[r2SCAN meta-GGA] cubic Cu (space group #225), (111) cleavage through a layer of interstitial H, 1 H per 9 primitive in-plane unit cells (planar density 2.01 × 10¹⁴ cm⁻²), electrically neutral cell, fracture plane between layers initially 2.06 Å apart (remark: not checked against measurements): change in rigid work of separation per H atom relative to the pure crystal = -0.66 eV, peak tensile stress in unrelaxed cleavage = 21.1 GPa, relative change in peak traction with respect to the pure crystal = -5.0 %